First-principles data

HISS run on F_O in amorphous In-Ga-Zn-O (In:Ga:Zn = 4:1:1), O site, first coordination shell in the undefected structure: 3 In at 2.07, 2.10, 2.23 Å (remark: a learned potential made the glass; not checked against measurements; one site in one model; includes a lasting rearrangement of the glass) finished: Fermi level, counted upwards from the conduction band minimum, at which the ion takes two electrons and parts into a neutral O vacancy and a distant ion (charge +1) = 0.54 eV
DD-PBE0 run on substitutional F at the O site in low-density amorphous InGaZnO4 (ρ = 5.24 g/cm³), on O site, pre-defect bond distances to Ga/In/In = 1.82/2.15/2.19 Å (remark: a learned potential made the glass; not checked against measurements; one site in one model) finished: Fermi level, counted upwards from the conduction band minimum, at which the ion takes two electrons and parts into a neutral O vacancy and a distant ion (charge +1) = 0.09 eV
HISS run on Cl on O's site in amorphous In-Ga-Zn oxide (In:Ga:Zn = 2:1:1), at an O site originally bonded to Zn at 1.99 Å, Zn at 2.02 Å, In at 2.15 Å, In at 2.17 Å (remark: a learned potential made the glass; not checked against measurements; one site in one model) finished: Fermi level, counted upwards from the conduction band minimum, at which the ion takes two electrons and parts into a neutral O vacancy and a distant ion (charge +1) = 0.00 eV
HSE06 (relaxed in HSE06) run on F dopant at the O site of amorphous In-Ga-O with cation ratio In:Ga = 3:1, on O site, pre-defect bond distances 2.01 Å to Ga and 2.07/2.08/2.28 Å to In (remark: a learned potential made the glass; not checked against measurements; one site in one model) finished: Fermi level, counted upwards from the conduction band minimum, at which the ion takes two electrons and parts into a neutral O vacancy and a distant ion (charge +1) = 0.58 eV
r²SCAN run on F dopant at the O site of amorphous In-Zn-O with cation ratio In:Zn = 1:2, at an O site originally bonded to Zn at 1.95 Å, In at 2.15 Å, In at 2.23 Å, Zn at 2.46 Å, In at 2.48 Å (remark: a learned potential made the glass; not checked against measurements; one site in one model) finished: Fermi level, counted upwards from the conduction band minimum, at which the ion takes two electrons and parts into a neutral O vacancy and a distant ion (charge +1) = 1.41 eV
HISS run on Cl_O in a-In2O3, in place of an O atom that was bonded to four In atoms at 2.09, 2.14, 2.21 and 2.27 Å (remark: a learned potential made the glass; not checked against measurements; one site in one model; a lower form of another sort isn't counted) finished: Fermi level, counted upwards from the conduction band minimum, at which the ion takes two electrons and parts into a neutral O vacancy and a distant ion (charge +1) = 0.34 eV
HISS run on F dopant at the O site of amorphous Ga-Zn-O with cation ratio Ga:Zn = 5:1, averaged over sites (remark: a learned potential made the glass; not checked against measurements) finished: Fermi level, counted upwards from the conduction band minimum, at which the ion takes two electrons and parts into a neutral O vacancy and a distant ion (charge +1) = -0.40 eV
HSE run on F on O's site in amorphous Ga-Zn oxide (Ga:Zn = 1:2), at an O site originally bonded to Ga at 1.87 Å, Zn at 1.99 Å, Zn at 2.20 Å, Zn at 2.21 Å (remark: a learned potential made the glass; not checked against measurements; one site in one model) finished: Fermi level, counted upwards from the conduction band minimum, at which the ion takes two electrons and parts into a neutral O vacancy and a distant ion (charge +1) = 0.03 eV
r²SCAN run on F_O in amorphous In-Ga-Zn-O (In:Ga:Zn = 1:4:1), where the host O had bonds of 1.82 Å to Ga, 1.96 Å to Zn and 2.08 Å to In (remark: a learned potential made the glass; not checked against measurements; one site in one model) finished: Fermi level, counted upwards from the conduction band minimum, at which the ion takes two electrons and parts into a neutral O vacancy and a distant ion (charge +1) = 0.23 eV
DD-PBE0 run on F_O in amorphous In-Ga-Zn-O (In:Ga:Zn = 3:1:2), in place of an O atom that was bonded to four In atoms at 2.10, 2.18, 2.21 and 2.27 Å (remark: a learned potential made the glass; not checked against measurements; one site in one model) finished: Fermi level, counted upwards from the conduction band minimum, at which the ion takes two electrons and parts into a neutral O vacancy and a distant ion (charge +1) = 0.47 eV
HSE06 (relaxed in HSE06) run on F dopant at the O site of amorphous In-Ga-O with cation ratio In:Ga = 1:2, in place of an O atom that was bonded to four Ga atoms at 1.88, 1.94, 2.03 and 2.07 Å (remark: a learned potential made the glass; not checked against measurements; one site in one model) finished: Fermi level, counted upwards from the conduction band minimum, at which the ion takes two electrons and parts into a neutral O vacancy and a distant ion (charge +1) = 0.33 eV
DD-PBE0 run on Cl on O's site in amorphous In-Ga-Zn oxide (In:Ga:Zn = 1:3:6), at an O site originally bonded to Ga at 1.82 Å, Zn at 1.87 Å, Zn at 1.94 Å (remark: a learned potential made the glass; not checked against measurements; one site in one model) finished: Fermi level, counted upwards from the conduction band minimum, at which the ion takes two electrons and parts into a neutral O vacancy and a distant ion (charge +1) = -0.75 eV
DD-PBE0 run on F dopant at the O site of amorphous In-Ga-O with cation ratio In:Ga = 1:1, in place of an O atom that was bonded to two Ga (1.98, 2.04 Å) and two In (2.16, 2.54 Å) (remark: a learned potential made the glass; not checked against measurements; one site in one model) finished: Fermi level, counted upwards from the conduction band minimum, at which the ion takes two electrons and parts into a neutral O vacancy and a distant ion (charge +1) = 0.52 eV
HISS run on Cl_O in amorphous In-Ga-Zn-O (In:Ga:Zn = 5:1:6), O site originally coordinated by two Zn at 1.90 and 1.93 Å and one In at 2.09 Å (remark: a learned potential made the glass; not checked against measurements; one site in one model; a lower form exists; includes a lasting rearrangement of the glass) finished: Fermi level, counted upwards from the conduction band minimum, at which the ion takes two electrons and parts into a neutral O vacancy and a distant ion (charge +1) = 0.70 eV
r²SCAN run on F on O's site in amorphous In-Ga-Zn oxide (In:Ga:Zn = 4:2:3), at an O site originally bonded to Zn at 1.94 Å, In at 2.12 Å, In at 2.24 Å, In at 2.28 Å (remark: a learned potential made the glass; not checked against measurements; one site in one model) finished: Fermi level, counted upwards from the conduction band minimum, at which the ion takes two electrons and parts into a neutral O vacancy and a distant ion (charge +1) = 0.71 eV